Crystal, System, Theory, Remark, Mean nearest-neighbor distance of Re [Å], Displacement of Re from the lattice site [Å], Mean nearest-neighbor distance of the replaced atom in the undoped host [Å]
rhenium-doped 2H-MoS2 (P63/mmc) at a doping level of 7.7×10²⁰ atoms/cm³ (4.17% Mo-site substitution), "bulk layered crystal, periodic array of neutral dopants, at the undoped r2SCAN+rVV10 lattice, site symmetry -6m2", r2SCAN+rVV10, not checked against measurements, 2.386, 0.00, 2.405